Computed values

| Crystal | Symmetry | Method | abs. cross section per particle volume (small sphere in water, 400–700 nm) [μm²/μm³] | abs. cross section per particle volume (small sphere in water, 700–1350 nm) [μm²/μm³] |
|---|---|---|---|---|
| Sc<sub>2</sub>Ti<sub>4</sub>Si<sub>3</sub>N<sub>3</sub> | C2/c, #15 | r2SCAN meta-GGA | 17 | 5.6 |
| CaNi<sub>2</sub>Ga<sub>2</sub> | P4/nmm, #129 | r2SCAN meta-GGA | 25 | 4.8 |
| LaBi2Sb | P4/mmm | r²SCAN+rVV10 | 13 | 3.5 |
| Au<sub>3</sub>GaSn | C2/m, #12 | r2SCAN meta-GGA | 12 | 2.4 |
| LaRhGa5 | P4/mmm | r2SCAN meta-GGA | 15 | 4.7 |
| La2Ni3ZnAs4 | P-4m2 | r2SCAN meta-GGA | 15 | 6.5 |
| AgPtO<sub>3</sub> | R-3, #148 | r2SCAN meta-GGA | 9.3 | 17 |
| Sn<sub>4</sub>AsTe<sub>2</sub>Se | P2/m, #10 | r²SCAN+rVV10 | 8.3 | 1.7 |
| Ni<sub>6</sub>AlB<sub>2</sub> | Immm, #71 | r2SCAN meta-GGA | 20 | 4.7 |
| Sc<sub>2</sub>Ni<sub>4</sub>Zn<sub>3</sub> | Cmce, #64 | r2SCAN meta-GGA | 16 | 4.3 |
| Sr2Pd3GeSb4 | P-4m2 | r2SCAN meta-GGA | 18 | 8.1 |
| Sc6As2TeS3 | C2/m | r2SCAN meta-GGA | 16 | 17 |
| Zr2Ni4InAl | P-3m1 | r2SCAN meta-GGA | 12 | 7.6 |
| ZrTi3Fe2 | P4/mmm | r2SCAN meta-GGA | 12 | 4.6 |
| HfNiAl2 | P4/mmm | r2SCAN meta-GGA | 16 | 5.5 |
| Ba<sub>3</sub>Zn<sub>5</sub> | P6<sub>3</sub>/mmc, #194 | r2SCAN meta-GGA | 24 | 5.0 |